Calculated properties

crystal; case; functional; length of the new Sb-Si bond in the product [Å]; length of the new H-Si bond in the product [Å]
otherwise H-saturated Si(110); reaction SbH3(g) → SbH2* + H* (dissociative adsorption) at two top atoms that surface each other across a trough (bare Si and bare Si), 1.25 nm² slab cell; r2SCAN+rVV10; 2.62; 1.49